Formula  Case  Theory  DOS within ~0.4 eV of EF [states/eV per atom]
A15 V₃Ir  Sn-for-vanadium substitution, 1 in every 24 substituted  OFR2  0.785